Calculations on the O_i defect in hexagonal NbN in P-6m2 (most stable position, O coordination: 3 Nb + 6 N) with r2SCAN yield an energy quantum of the softest of the three localised oxygen vibrations with the host held fixed of 45 meV, a second-lowest of the three local vibrational mode energies of O (host atoms fixed) of 106 meV and a highest O vibrational frequency ħω in the rigid-lattice approximation of 106 meV.